RPBE//r²SCAN+rVV10 gives the removal of one surface atom as GeCl3(g) on Ge(111), with one Cl on each top Ge atom, after adsorbing 3.2 Cl per nm² (1.25 nm² cell) (remark: not checked against measurements; a rebuilt layer, which a real surface needn't reach; an upper bound) a lowest-energy removal cost among the sites examined, any ligands taken off the surface of 1.14 eV.
RPBE//r²SCAN+rVV10 predicts that the removal of one surface atom as SiCl(g) on 4H-SiC(0001), with one H on each top Si atom, after replacing 1.0 H per nm² by Cl (0.98 nm² cell) (remark: not checked against measurements; an upper bound; on the hexagonally stacked one of this polytype's two terraces) has a lowest-energy removal cost among the sites examined, any ligands taken off the surface of 8.20 eV.